DFT results

r2SCAN on r2SCAN+rVV10 geometries gives a surface Al atom (bonded to 9 Al, and to Ni of the adsorbate; 0.1 Å above the adsorbate-free surface's top heavy atom; one of 3 alike) beside the adsorbed product of the step Ni(CO)4 → Ni(CO)3* + CO* on pristine aluminum (111) substrate (coverage 0.91 per nm²) (remark: the product may have lower forms) a Bader charge on Al in the ground state of 0.33 e and a Bader charge on Al in the core-hole state, including the charge of the hole of -1.14 e.
DFT (r2SCAN) predicts that interstitial Co in sapphire (aluminium oxide) (charge -1) has a QTAIM charge of a single Al atom 3.2 Å away from the defect centre of 2.51 e, a QTAIM charge of a single Al atom 3.4 Å away from the defect centre of 2.51 e and a QTAIM charge of a single Al atom 4.4 Å away from the defect centre of 2.50 e.
r2SCAN on r2SCAN+rVV10 geometries predicts that a surface Al atom (bonded to 3 N, and to O of the adsorbate; level with the adsorbate-free surface's top heavy atom; Al-N 1.78 to 1.90 Å, Al-adsorbate O 1.87 Å; one of 2 alike) beside reacted dicobalt hexacarbonyl tert-butylacetylene (rearranged) on AlN(10$\bar{1}$0) (clean surface) (coverage 0.59 per nm²) (remark: other products may be lower) has a Bader charge on Al in the ground state of 2.41 e, a Bader charge on Al in the core-hole state, including the charge of the hole of 2.72 e and a range (max − min) of Al 2p3/2 shifts over like atoms in the initial-state approximation of 0.05 eV.
DFT (r2SCAN) predicts that vacancy-mediated migration of Al in hafnium diboride (HfB$_2$) (P6/mmm, No. 191) (on Hf's site, paired with a vacancy of Hf) has a Bader atomic charge of aluminum in the transition-state configuration of 2.05 e, a local magnetic moment on Al in the transition state of 0 μ_B, a transition-state relaxation volume of 0.6 Å³, a minimum Al-B distance at the transition state of 2.26 Å and a minimum Al-Hf distance at the transition state of 2.64 Å.